Computed values

| Compound | Symmetry | Case | Theory | Remark | Result |
|---|---|---|---|---|---|
| Hg3CdSe4 | Pmn21 | electrons | r²SCAN + spin-orbit coupling | The undoped crystal's own electrons and holes change the coefficient by 10 μV/K or more up to 10¹⁸ per cm³ at 300 K, up to 10¹⁸ at 600 K and up to 10¹⁹ at 900 K, and the second set's often at heavier doping and lower temperature too. Those values hang on the gap, and on giving electrons and holes the same relaxation time. r2SCAN can close a real gap. HSE06 gives these bands a gap of 0.21 eV | highest power factor normalised by the relaxation time at 300 K 0.64 ×10¹⁰ W/(m K² s); highest power factor normalised by the relaxation time at 600 K 2.0 ×10¹⁰ W/(m K² s); highest power factor normalised by the relaxation time at 900 K 4.0 ×10¹⁰ W/(m K² s) |
| half-Heusler CoZrSb | - | - | r2SCAN | - | maximum squared thickness-shear coupling factor 1.0 %; max. e31,f (clamped film) 0.52 C m⁻²; highest piezoelectric harvester figure of merit 1.2 GPa |
| BaCo2V2O8 | I41/acd | - | r²SCAN+U | - | phonon contribution to the Helmholtz free energy (T = 50 K) 68 meV/atom; phonon contribution to the Helmholtz free energy (T = 100 K) 66 meV/atom; phonon contribution to the Helmholtz free energy (T = 200 K) 56 meV/atom; phonon contribution to the Helmholtz free energy (T = 298 K) 39 meV/atom; phonon contribution to the Helmholtz free energy (T = 600 K) -50 meV/atom; phonon contribution to the Helmholtz free energy (T = 1000 K) -222 meV/atom |
| rhombohedral InS | R3m | electron carriers | r²SCAN + spin-orbit coupling | - | thermopower at 900 K for a doping level of 1e+18 cm⁻³ -431 μV/K; thermopower at 900 K for a doping level of 1e+19 cm⁻³ -241 μV/K; thermopower at 900 K for a doping level of 1e+20 cm⁻³ -113 μV/K |